{"formula": "hydroxylated monoclinic ZrO2(-111) surface bearing 4.5 bridging OH/nm², after 0.8 OH/nm² were substituted by Cl", "case": "1.33 nm² cell", "xc": "r²SCAN+rVV10", "vacuum level shift relative to the unmodified surface, referenced to the electrostatic potential deep in the slab [eV]": 0.31}
{"formula": "hydroxyl-terminated alpha-Al2O3 (0001) (15.3 bridging OH per nm²) at a HF coverage of 1.5 per nm²", "case": "1.37 nm² cell", "xc": "r²SCAN+rVV10", "remark": "a rebuilt layer, which a real surface needn't reach", "vacuum level shift relative to the unmodified surface, referenced to the electrostatic potential deep in the slab [eV]": 0.35}
{"formula": "initially clean amorphous InGaZnO4 with 7.7 O atoms per nm² each replaced by 2 F", "case": "1.16 nm² cell", "xc": "r²SCAN+rVV10", "remark": "a rebuilt layer, which a real surface needn't reach; one patch of a glass that a learned potential made", "vacuum level shift relative to the unmodified surface, referenced to the electrostatic potential deep in the slab [eV]": 1.25}
{"formula": "β-Si3N4(0001) terminated with 6.0 NH2 and 6.0 NH per nm², at an adsorbed HCl coverage of 2.7 per nm²", "case": "1.50 nm² cell", "xc": "rev-vdW-DF2//r²SCAN+rVV10", "vacuum level shift relative to the unmodified surface, referenced to the electrostatic potential deep in the slab [eV]": 1.25}
{"formula": "Si(111) terminated with 1 ML Cl (one per top Si atom) and carrying an extra 3.5 Cl/nm²", "case": "1.15 nm² cell", "xc": "r²SCAN+rVV10", "remark": "a rebuilt layer, which a real surface needn't reach; this method missed its lab check on level shifts", "vacuum level shift relative to the unmodified surface, referenced to the electrostatic potential deep in the slab [eV]": 0.22}
{"formula": "α-quartz SiO2(0001) with an initial geminal silanol density of 9.7 OH nm⁻², following HCl adsorption at 4.2 nm⁻²", "case": "1.44 nm² cell", "xc": "rev-vdW-DF2//r²SCAN+rVV10", "vacuum level shift relative to the unmodified surface, referenced to the electrostatic potential deep in the slab [eV]": 0.75}
{"formula": "wurtzite ZnO(0001), hydroxylated (5.6 bridging OH nm⁻²), after HF uptake of 0.9 nm⁻²", "case": "1.08 nm² cell", "xc": "HSE06//r²SCAN+rVV10", "remark": "a rebuilt layer, which a real surface needn't reach; the polar slab has an unscreened field", "vacuum level shift relative to the unmodified surface, referenced to the electrostatic potential deep in the slab [eV]": 1.05}
{"formula": "initially clean amorphous HfO2 with 7.5 O atoms per nm² each replaced by 2 Cl", "case": "1.20 nm² cell", "xc": "HSE06//r²SCAN+rVV10", "remark": "a rebuilt layer, which a real surface needn't reach; one patch of a glass that a learned potential made; the slab may be too thin", "vacuum level shift relative to the unmodified surface, referenced to the electrostatic potential deep in the slab [eV]": 2.10}
{"formula": "initially bare AlN(10-10), after adsorbing 8.6 H per nm²", "case": "0.93 nm² cell", "xc": "HSE06//r²SCAN+rVV10", "vacuum level shift relative to the unmodified surface, referenced to the electrostatic potential deep in the slab [eV]": 0.85}
{"formula": "initially bare MgO(100) surface at HCl coverage of 8.5 nm⁻²", "case": "1.41 nm² cell", "xc": "r²SCAN+rVV10", "remark": "a rebuilt layer, which a real surface needn't reach", "vacuum level shift relative to the unmodified surface, referenced to the electrostatic potential deep in the slab [eV]": 2.16}
{"formula": "initially bare InP(110), after adsorbing 16.3 F per nm²", "case": "1.47 nm² cell", "xc": "RPBE//r²SCAN+rVV10", "remark": "a rebuilt layer, which a real surface needn't reach; r2SCAN+rVV10 missed its lab check on level shifts", "vacuum level shift relative to the unmodified surface, referenced to the electrostatic potential deep in the slab [eV]": 0.52}
{"formula": "pristine rutile TiO2(110) after adsorption of 3.5 HBr/nm²", "case": "1.15 nm² cell", "xc": "RPBE//r²SCAN+rVV10", "remark": "sensitive to the slab's thickness", "vacuum level shift relative to the unmodified surface, referenced to the electrostatic potential deep in the slab [eV]": 0.64}